Q: What does r²SCAN give for Sc$_2$Ca$_3$O$_7$ in I4/mmm, tetragonal?
A: The atomic volume is 14 Å^3/atom.